Task: estimate the ωB97M-V//r2SCAN+rVV10 result for MoO2Cl2 adsorbed on a full inhibitor layer of butyl(dimethylamino)dimethylsilane (bound by SiMe2(nBu)(NMe2) + H* → SiC6H15* + C2H7N; 2.1 per nm²) on amorphous SiO2 with 4.1 OH per nm² (1.45 nm² cell) (remark: not checked against measurements; one patch of a glass that a learned potential made; the slab has a lower form).
Answer: E_ads of the molecule (negative = bound) -0.57 eV